Simulation summary

Calculations on Sn3Sb2Se6 in P-31m with hybrid DFT (HSE06) (remark: doubtful) yield a density of states within about 0.4 eV of the Fermi level of 0.103 states/eV per atom.